crystal & symmetry & system & theory & remark & top optical phonon [cm-1] \\
\hline
hexagonal Ag₃BMg & P6₃/mmc & - & PET-OMAD-S (machine-learned potential) & without LO-TO splitting & 449 \\
monoclinic GaRb₂Se₆Tl & Cm & at the lattice parameters of K₂TlGaSe₆ & PET-OMat-S (machine-learned potential) & without LO-TO splitting & 197 \\